DFT results

Q: What does GGA-PBEsol give for Mo self-diffusion (bulk) (remark: the same calculation in r2SCAN missed its lab check)?
A: The migration barrier of the Mo self-interstitial is 0.03 eV.